When B on Si's site next to F on O's site in alpha-quartz SiO2 (P3221) (charge 0, C1 symmetry) is calculated with DFT-r2SCAN, the mean distance from B to 3 O neighbours (for the defect's B) is 1.370 Å, the bond length F-Si (at the defect) is 1.582 Å and the net spin moment is 0 μB.